With scalar-relativistic Hartree-Fock, we obtain for a single gas-phase pair of neutral Cl and V atoms (lowest-lying state found, central collision (b = 0), energy in the centre-of-mass frame) (remark: not checked against measurements) a distance of closest approach (at 1000 eV) of 0.4697 Å and a distance of closest approach (at 3000 eV) of 0.3082 Å.
With scalar-relativistic ωB97M-V, we obtain for a single gas-phase pair of neutral Hf and Bi atoms (lowest-lying state found, central collision (b = 0), energy in the centre-of-mass frame) (remark: not checked against measurements; lacks spin-orbit coupling, which matters here) a distance of closest approach (at 1 eV) of 2.119 Å, a distance of closest approach (at 3 eV) of 2.028 Å, a distance of closest approach (at 10 eV) of 1.843 Å, a distance of closest approach (at 30 eV) of 1.598 Å and a distance of closest approach (at 100 eV) of 1.298 Å.